We ran rev-vdW-DF2 on Nb(CH3O)2 adsorbed on the Si-terminated NbSi2(10-12) surface and found that its net Bader charge of the adsorbate is 0.10 e, its ΔΦ (after minus before adsorption) at one adsorbate per 1.53 nm² is -0.70 eV and its highest adsorbate normal-mode frequency (harmonic approximation) is 3037 cm-1.

We ran r2SCAN on r2SCAN+rVV10 geometries on a surface Ru atom (bonded to H and 9 Ru, and to Si of the adsorbate; 0.1 Å above the adsorbate-free surface's top heavy atom; one of 3 alike) beside the adsorbed product of the step SiH3* → SiH2* + H* (earlier: SiH4 dissociates at its bond to H) on clean Ru(0001) (coverage 0.99 × 10¹⁴ cm⁻²) (remark: the product may have lower forms) and found that its atoms-in-molecules (AIM) charge on Ru in the ground state is -0.19 e and its final-state partial charge on Ru from Bader analysis, including the charge of the core hole is -0.47 e.

We ran RPBE on rescaled PBEsol geometries on the [11-2]-oriented open step edge on the (111) face of CoSi2 (fluorite-type, no reconstruction, one-trilayer-high step from the (153) vicinal surface, 5.6 Å wide terraces with full Si-Co-Si termination, edge termination ranked third in stability by PBEsol at the midpoint of the chemical potential range, minimum coordination number 4 (on Co), Si-deficient by 1 atom per period with respect to the crystal and its terraces) (remark: such dipoles came out smaller than the few measured ones) and found that its electric dipole moment of one repeat length of step (positive for work function change ΔΦ < 0) is 0.781 D.

When copper at the titanium position in anatase TiO2 (space group I41/amd) (charge +2, spin 5/2, about Cs symmetry, nucleus: Ti with 6 O at 1.83 to 2.32 Å, 3.33 Å from the atom with the most spin) is calculated with PBEsol on HSE06 geometries (remark: a lower, rearranged state exists), the integrated spin magnetization in the atom's Voronoi volume is -0.034 electrons.